Simulation summary

Formula  System  Theory  Remark  Result
one S atom on free-standing monolayer h-BN with a four-atom hole (one B and its three neighbours)  at the transition state for passing through  r2SCAN+rVV10  bonds of the sheet break open; within the noise  3rd largest harmonic wavenumber of the guest, substrate held fixed, imaginary frequencies negative -11 1/cm
α-cristobalite SiO2(101) slab bearing 4.9 single silanols (≡Si-OH) per square nanometer of surface  band of the O-H stretch of hydrogen-bonded OH bonded to Al and Si (one mode per cell) at the reacting site after the step Al-O-H* + HfCl4 → Al-O-HfCl3* + HCl (earlier: AlMe3 monomer binds at O-H and loses Me as CH4, then H2O replaces the grafted group's Me with OH, releasing CH4 (twice)), A_cell = 1.6 nm²  DFT (PBEsol)  not checked against measurements; the product may have lower forms  per-cell infrared absorption intensity for light polarized normal to the surface 280 km/mol
amorphous 1:3:6 indium-gallium-zinc oxide  O atom (neighbours Zn at 1.96 Å (which has 4 O), Zn at 2.00 Å (4 O), Zn at 2.05 Å (4 O), Zn at 2.19 Å (4 O), In at 2.60 Å (6 O)), pristine structure from quench run 5, 1 eV line broadening, absolute energy scale set by the measured peak of ZnO  r2SCAN with half a core hole  not checked against measurements; a learned potential made the glass  O K-edge XAS peak cross-section (1st of 3 peaks) 1.31 Mb; absolute height of the 2nd of 3 peaks in the oxygen K-edge absorption spectrum 1.08 Mb; absolute height of the 3rd of 3 oxygen K-edge absorption peaks 0.70 Mb
gallium zinc oxide (amorphous, 1 Ga per 1 Zn)  O atom (bonded to 2 Ga and 1 Zn; 3.57 Å from the defect) at interstitial H (charge -1; as a hydroxyl; nearest metals Zn at 2.2 Å, Zn at 2.3 Å, Ga at 2.4 Å, Ga at 2.5 Å and Zn at 2.6 Å)  r2SCAN meta-GGA  such values missed their lab check; a learned potential made the glass; metals trap two of the electrons; includes a lasting rearrangement of the glass  nuclear quadrupole coupling constant C_Q of ¹⁷O 5.56 MHz; asymmetry ηQ of the quadrupole coupling tensor 0.39